First-principles data

ordered Ti$_2$Ge$_{0.5}$Si$_{0.5}$C (space group P-6m2) was studied in PET-OMat-S (machine-learned potential), where its volume equals 13.2 Å³/atom. RhNiP (space group P-62m) was studied in MACE-MPA-0 (machine-learned potential), where its formation energy equals -0.61 eV/atom.